First-principles data

## BaCuRu5O11 (No. 186)
DFT (r2SCAN) results
formation enthalpy: -1.3 eV per atom

## Mn5Rh6As (Immm)
DFT (r2SCAN) results
formation enthalpy: -0.5 eV per atom